Calculated properties

When a (001)-oriented Sc2Se2S surface (C2/m, monoclinic) is calculated with r²SCAN, the surface formation energy is 0.64 J/m².
We ran r2SCAN+rVV10 on PtCu2Zn (P4/mmm, tetragonal) and found that its mean atomic volume is 12.7 A^3/atom.
When dihafnium nitride (Pnnm, orthorhombic) is calculated with r²SCAN, the mass density is 13.41 g/cm^3, the energy above the lowest-energy combination of other phases is 5 meV/atom, the E_coh is 7.19 eV/atom and the density of states at the Fermi level is 0.38 per eV per atom.
We ran the study of adsorption in HSE06+D4 (starting from r2SCAN's structures) on a (0001)-oriented Nb4CuC3Bi surface (P3m1, trigonal) and found that its HSE06+D4 adsorption energy of hydrogen is -0.52 eV.
We ran r²SCAN on Al24SnGe4TcO48 (Cm) (remark: the magnetic order is undecided) and found that its net magnetization is 0.04 μ_B/atom.
We ran r²SCAN on LiReN2 (P63/mmc, hexagonal) (elements: metals) and found that its minimum anti-site pair energy is 7.59 eV.
We ran r²SCAN on YNiPb3 (I4/mmm, tetragonal) and found that its E_form is -0.22 eV/atom.
We ran r2SCAN+U+rVV10 on NaCrF6 (P42/mcm, tetragonal) and found that its mean atomic volume is 12.0 A^3/atom.
When pentasodium aluminate (Pmmn, orthorhombic) is calculated with r²SCAN, the E_form is -1.98 eV/atom.
We ran r²SCAN on the (100) surface of Ca6MnO8 (Fm-3m) and found that its surface formation energy is 0.75 J/m².
When the (001) surface of KTl3Cr2V2F12 (P-4m2) is calculated with r²SCAN, the E_vac − E_VBM is 3.00 eV.
We ran r²SCAN on Ti7CdB12Sb (P3m1, trigonal) and found that its mean atomic volume is 10.2 A^3/atom.